First-principles data

## gaseous AlMe3(AsH3)⁻, doublet, in loosely held pieces, anion of: (arsine)trimethylaluminium
ωB97X-D3(BJ) results
zero-point vibrational energy (ZPVE): 3.442 eV

## gaseous HfI(NMe2)⁺, doublet, cation of: (dimethylamido)iodohafnium
ωB97X-D3(BJ) results
zero-point vibrational energy (ZPVE): 2.271 eV

## gaseous CoH2Cl⁻, quartet, anion of: chlorodihydridocobalt
ωB97X-D3(BJ) results
zero-point vibrational energy (ZPVE): 0.271 eV

## gaseous HfMe3, name: trimethylhafnium
ωB97X-D3(BJ) results
zero-point vibrational energy (ZPVE): 2.743 eV

## gaseous Nb(NtBu)(NEt2)2⁺, singlet, rearranged, cation of: (tert-butylimido)bis(diethylamido)niobium
ωB97X-D3(BJ) results
zero-point vibrational energy (ZPVE): 11.105 eV

## gaseous WH2⁻, sextet, anion of: tungsten dihydride
ωB97X-D3(BJ) results
zero-point vibrational energy (ZPVE): 0.195 eV

## gaseous SnF2Br2⁻, doublet, anion of: dibromodifluorotin
ωB97X-D3(BJ) results
zero-point vibrational energy (ZPVE): 0.126 eV
lowest harmonic frequency: 44 cm^-1
highest normal-mode frequency (harmonic): 563 cm^-1

## gaseous SnEt3Cl⁻, doublet, anion of: chlorotriethyltin
ωB97X-D3(BJ) results
zero-point vibrational energy (ZPVE): 5.295 eV

## gaseous SnBr3I, name: tribromoiodotin
ωB97X-D3(BJ) results
zero-point vibrational energy (ZPVE): 0.089 eV
lowest harmonic frequency: 55 cm^-1
highest normal-mode frequency (harmonic): 298 cm^-1

## gaseous Zn(OEt)2⁻, doublet, anion of: diethoxozinc
ωB97X-D3(BJ) results
zero-point vibrational energy (ZPVE): 3.753 eV

## gaseous La(OH), name: hydroxolanthanum
ωB97X-D3(BJ) results
zero-point vibrational energy (ZPVE): 0.330 eV

## gaseous Me2C=CH2, name: isobutene
ωB97X-D3(BJ) results
zero-point vibrational energy (ZPVE): 2.956 eV

## gaseous BMe2(NHtBu)⁺, doublet, cation of: (tert-butylamino)dimethylborane
ωB97X-D3(BJ) results
zero-point vibrational energy (ZPVE): 5.859 eV

## gaseous Ag(CNMe), name: (methyl isocyanide)silver
ωB97X-D3(BJ) results
zero-point vibrational energy (ZPVE): 1.257 eV
lowest harmonic frequency: 27 cm^-1
highest normal-mode frequency (harmonic): 3178 cm^-1

## gaseous HfH⁺, singlet, cation of: hafnium monohydride
ωB97X-D3(BJ) results
zero-point vibrational energy (ZPVE): 0.118 eV
harm. freq.: 1903 cm^-1

## gaseous TaH2, name: tantalum dihydride
ωB97X-D3(BJ) results
remark: a ground state's spin is unsure
zero-point vibrational energy (ZPVE): 0.258 eV

## gaseous In(OiPr)3⁻, doublet, anion of: triisopropoxoindium
ωB97X-D3(BJ) results
zero-point vibrational energy (ZPVE): 7.972 eV

## gaseous SbF2Br⁻, doublet, anion of: bromodifluoroantimony
ωB97X-D3(BJ) results
zero-point vibrational energy (ZPVE): 0.097 eV

## gaseous Mo(NtBu)(OH)2, name: (tert-butylimido)dihydroxomolybdenum
ωB97X-D3(BJ) results
remark: a ground state's spin is unsure
zero-point vibrational energy (ZPVE): 4.163 eV

## gaseous VCl4⁺, singlet, cation of: vanadium tetrachloride
ωB97X-D3(BJ) results
zero-point vibrational energy (ZPVE): 0.189 eV
lowest harmonic frequency: 148 cm^-1
highest normal-mode frequency (harmonic): 593 cm^-1

## gaseous NbBr, name: niobium monobromide
ωB97X-D3(BJ) results
zero-point vibrational energy (ZPVE): 0.018 eV
harm. freq.: 286 cm^-1

## gaseous SiClBr3, name: tribromochlorosilane
ωB97X-D3(BJ) results
zero-point vibrational energy (ZPVE): 0.163 eV
lowest harmonic frequency: 98 cm^-1
highest normal-mode frequency (harmonic): 608 cm^-1

## gaseous SiMeEt⁻, doublet, anion of: ethyl(methyl)silicon
ωB97X-D3(BJ) results
zero-point vibrational energy (ZPVE): 2.718 eV

## gaseous Si(SiH3)F, name: fluoro(silyl)silicon
ωB97X-D3(BJ) results
zero-point vibrational energy (ZPVE): 0.727 eV
lowest harmonic frequency: 48 cm^-1
highest normal-mode frequency (harmonic): 2229 cm^-1